First-principles data

According to EAM (force field), CoFe in Cmme (+3.38% shear strain between [010] and [100]) has an energy relative to the unstrained cell of 5.224 meV/atom and a shear stress of 4.358 GPa.
According to PET-OMAD-S (machine-learned potential), Pb4Sn2Se5Te in P3m1 (+3.6% shear strain between [1-100] and [11-20]) has an energy relative to the unstrained cell of 2.970 meV/atom and a shear stress of 0.922 GPa.
At the r²SCAN level, L12 TiPd3 in Pm-3m (+1.2% isotropic strain within the (111) plane) shows an energy relative to the unstrained cell of 4.998 meV/atom and a mean in-plane stress, positive in tension of 4.405 GPa.
At the r²SCAN level, CaSeO3 in P21/c (+1.5% biaxial strain in the (010) plane) shows an energy relative to the unstrained cell of 1.935 meV/atom and a mean in-plane stress, positive in tension of 1.720 GPa.
At the SevenNet-l3i5 (machine-learned potential) level, Ti2FeAuCo2Al2 in P-4m2 (-1.5% isotropic strain within the (001) plane) (remark: doubtful: it relaxed to a cell whose proportions differ from the given one's by over 8%) shows an energy relative to the unstrained cell of 2.257 meV/atom and a mean in-plane stress, positive in tension of -1.706 GPa.
At the PET-OMAD-S (machine-learned potential) level, Pd3Ni3Ag2AuSn6 in R3 (+1% isotropic strain within the (10-10) plane) shows an energy relative to the unstrained cell of 1.680 meV/atom and a mean in-plane stress, positive in tension of 1.540 GPa.
At the SevenNet-0 (machine-learned potential) level, NbMoRuCo in F-43m (uniaxially strained by -1.2% along [111]) shows an energy relative to the unstrained cell of 1.076 meV/atom and a uniaxial stress, positive in tension of -1.953 GPa.
At the PBEsol level, InSb in Cmcm (+2% isotropic strain within the (100) plane) (remark: doubtful) shows an energy relative to the unstrained cell of 7.375 meV/atom.
At the PBEsol level, Li4UO5 in I4/m (+0.75% isotropic strain within the (001) plane) shows an energy relative to the unstrained cell of 0.528 meV/atom and a mean in-plane stress, positive in tension of 1.129 GPa.
At the rev-vdW-DF2 level, AsTe2 in C2/m (uniaxially strained by -3% along [100]) shows an energy relative to the unstrained cell of 4.290 meV/atom and a uniaxial stress, positive in tension of -1.426 GPa.
At the MACE-MPA-0 (machine-learned potential) level, Ag7Cu in P4/mmm (-2% isotropic strain within the (110) plane) shows an energy relative to the unstrained cell of 3.928 meV/atom and a mean in-plane stress, positive in tension of -1.952 GPa.
At the r2SCAN+D3(BJ) level, C10H7N3 in P-1 (-1.2% isotropic strain within the (010) plane) shows an energy relative to the unstrained cell of 0.215 meV/atom and a mean in-plane stress, positive in tension of -0.304 GPa.
At the PET-OMat-S (machine-learned potential) level, Sr2Au4AgSn3 in P-4m2 (+2% isotropic strain within the (001) plane) shows an energy relative to the unstrained cell of 1.266 meV/atom and a mean in-plane stress, positive in tension of 0.440 GPa.
At the rVV10 level, C4F6 in R-3m (+3% biaxial strain in the (0001) plane) shows an energy relative to the unstrained cell of 1.415 meV/atom and a mean in-plane stress, positive in tension of 0.496 GPa.
At the LDA level, CsRbNaYCl6 in F-43m (-0.8% isotropic strain within the (001) plane) shows an energy relative to the unstrained cell of 0.900 meV/atom and a mean in-plane stress, positive in tension of -0.681 GPa.
According to PBEsol, Ga3Al2P2Sb3 in I-4m2 (+3% shear strain between [110] and [001]) has an energy relative to the unstrained cell of 3.105 meV/atom and a shear stress of 1.319 GPa.
According to PBEsol, Ga3Al2P4Sb in Imm2 (+1.5% isotropic strain within the (001) plane) has an energy relative to the unstrained cell of 3.430 meV/atom and a mean in-plane stress, positive in tension of 1.726 GPa.
At the PBEsol+D3(BJ) level, ordered Cd0.5Zn0.5Se in P3m1 (-3.6% isotropic strain within the (0001) plane) shows an energy relative to the unstrained cell of 21.40 meV/atom and a mean in-plane stress, positive in tension of -3.947 GPa.
At the SevenNet-0 (machine-learned potential) level, TiCo2IrSi5 in P3m1 (+0.5% biaxial strain in the (0001) plane) shows an energy relative to the unstrained cell of 0.390 meV/atom and a mean in-plane stress, positive in tension of 0.891 GPa.
According to SevenNet-0+D3(BJ) (machine-learned potential), C6H18N8O6S2 in P-1 (-1.2% biaxial strain in the (001) plane) has an energy relative to the unstrained cell of 0.179 meV/atom and a mean in-plane stress, positive in tension of -0.306 GPa.
According to SevenNet-0 (machine-learned potential), Mg2Pb3Se3S2 in Imm2 (uniaxially strained by -1.5% along [100]) has an energy relative to the unstrained cell of 1.149 meV/atom and a uniaxial stress, positive in tension of -0.978 GPa.
According to HISS+SOC, Sn4Si9C in Cm (-1.6% uniaxial strain along [001]) has an energy relative to the unstrained cell of 2.947 meV/atom and a uniaxial stress, positive in tension of -2.801 GPa.
At the PET-OMat-S (machine-learned potential) level, BaCu4As2 in R-3m (-0.8% biaxial strain in the (0001) plane) shows an energy relative to the unstrained cell of 1.335 meV/atom and a mean in-plane stress, positive in tension of -1.472 GPa.
At the PBEsol level, Ca2Ir3As4 in P4mm (+0.75% uniaxial strain along [001]) shows an energy relative to the unstrained cell of 0.350 meV/atom and a uniaxial stress, positive in tension of 0.775 GPa.